- VOs (space group Pm-3m), (110) surface, ending in VOs over VOs: r²SCAN shift of the outer V atoms toward the vacuum, relative to the slab midplane 0.08 angstrom, shift of the outer Os atoms toward the vacuum, relative to the slab midplane -0.17 angstrom
- monoclinic CoSi3P3 (space group P21), (100) surface, Si termination above 2 P, Si and Si, from the bulk band edges: HSE EA 3.9 eV
- ErO(OH) (space group P21/m), (10-1) surface, ending in H over O, from the bulk band edges: HSE (remark: 4f levels left out) EA 0.8 eV
- hexagonal LaPtIn (space group P-62m), (10-10) surface, La termination above Pt: r²SCAN shift of the outer La atoms toward the vacuum, relative to the slab midplane -0.21 angstrom
- MgSnO3 (space group R3c), O vacancy: r2SCAN with HSE06 band edges (remark: further charges may be stable) zero-phonon energy for hole capture at a centre of charge +1 2.59 eV, reorganization energy for hole capture by the q = +1 defect 1.07 eV, avg. phonon energy (h⁺ capture at q = +1) 48 meV, Huang–Rhys factor S (lower bound, hole capture, q = +1) 22.4, classical nonradiative hole-trapping barrier (defect charge +1 before capture) 0.54 eV, PL band maximum ħω_max for radiative capture of a VBM hole in charge state +1 1.52 eV
- monoclinic Ca2Rh2Ga3Sn (space group Cm), (001) surface, Ga termination above Ca: r²SCAN work function 4.0 eV
- monoclinic AuAsO4 (space group C2/c), N replacing O (N_O), 8f lattice site located at 0.02, 0.23, 0.07: HSE (0/+) level relative to the valence band maximum 0.77 eV, (0/+) level's depth below the conduction band minimum 2.95 eV, (-/0) level relative to the valence band maximum 2.79 eV, (-/0) level's depth below the conduction band minimum 0.92 eV
- rutile tin dioxide (space group P42/mnm), In replacing Sn neighboring Ga replacing Sn (In_Sn–Ga_Sn): PBE0 (remark: the host may rearrange around Ga_Sn–In_Sn(0)) E_bind (> 0 is attractive) for (Ga_Sn–In_Sn)^0 formed from Ga_Sn^0 + In_Sn^0 0.79 eV
- rhombohedral GeSbTe3 (space group R-3), (0001) surface, 3 Te termination above Ge, from the bulk band edges: HSE EA 4.3 eV
- tetragonal Si2BAs (space group I-42d), (001) surface, 2 Si termination above BAs, from the bulk band edges: r²SCAN EA 4.8 eV
- C-type scandium oxide, missing Sc atom neighboring Si replacing Sc (v_Sc–Si_Sc): r²SCAN (remark: the host may rearrange around Si_Sc–v_Sc(+1)) E_bind (> 0 is attractive) for (Si_Sc–v_Sc)^+ formed from Si_Sc^+ + v_Sc^0 1.07 eV
- alpha-alumina (space group R-3c), Zr replacing Al neighboring Ge replacing Al (Zr_Al–Ge_Al): r²SCAN (remark: some electrons of Ge_Al–Zr_Al(-3) may be the host's own) E_bind (> 0 is attractive) for (Ge_Al–Zr_Al)^3- formed from Ge_Al^2- + Zr_Al^- 1.26 eV